Computed values

AlCd2CuTe4 (space group I-42m, tetragonal) by PBEsol -> formation energy per atom -0.33 eV per atom
BaSrCu2O8 (space group P1) by r2SCAN -> formation energy per atom -1.30 eV per atom
AlCuSTe (space group Ama2, orthorhombic) by MACE-MPA-0 (machine-learned potential) -> formation energy per atom -0.50 eV per atom
AlZnNb4C2 (space group P-6m2, hexagonal) by PBEsol -> formation energy per atom -0.51 eV per atom
RuScNaH6 (space group F-43m, cubic) by SevenNet-0 (machine-learned potential) -> formation energy per atom -0.54 eV per atom
CeZnCd (space group P-62m) by HSE06 (remark: doubtful: it includes the strain energy of another functional's geometry) -> formation energy per atom -0.51 eV per atom
PdFe3 (space group Immm, orthorhombic) by PET-OMat-S (machine-learned potential) -> formation energy per atom 0.06 eV per atom
Al4CuPtLa2 (space group Amm2, orthorhombic) by LDA -> formation energy per atom -0.67 eV per atom